Al2NP in P3m1, -1.5% biaxial strain in the (0001) plane / B3LYP / calculated bandgap 0.59 eV
Ni4GeSi in Pmc2_1, no. 26, under biaxial strain of -0.8% in the (100) plane / PET-OMat-S (machine-learned potential) / energy difference ΔE with respect to the unstrained lattice 1.045 meV/atom / average in-plane stress (σ_xx + σ_yy)/2 (tensile > 0) -1.909 GPa
face-centered cubic Cu / GGA-PBE / c44 78.97 GPa / polycrystalline Poisson's ratio ν (Hill average) 0.340 / polycrystalline longitudinal elastic wave velocity v_l 4.882 km/s / transverse sound velocity v_t of the polycrystalline aggregate 2.404 km/s / Debye temperature (elastic) 350.9 K; vs lab value: C44 = 75 GPa (from elastic measurements), Poisson's ratio = 0.343 (A1 (fcc)), longitudinal speed of sound = 4759 m/s, or 4.759 km/s (annealed), transverse speed of sound = 2.27 km/s (approximate), Debye temperature = 343 K (calorimetric, low temperature)
InGa2P2As in P3m1, at 6 GPa / GGA-PBEsol / electron effective mass m* 0.12 m_0